Simulation summary

K3Cu3P2 (R-3m), at 300 K by DFT-r2SCAN -> a-axis phonon thermal conductivity κph 1.2 W m-1 K-1, b-direction phonon thermal conductivity kph 1.2 W m-1 K-1, c-axis lattice thermal conductivity 1.1 W m-1 K-1
hexagonal Ba₂Mn₂OSb₂ (No. 194), T = 300 K by r2SCAN+rVV10 -> a-axis phonon thermal conductivity κph 4.7 W m-1 K-1, b-direction phonon thermal conductivity kph 4.7 W m-1 K-1, c-axis lattice thermal conductivity 3.5 W m-1 K-1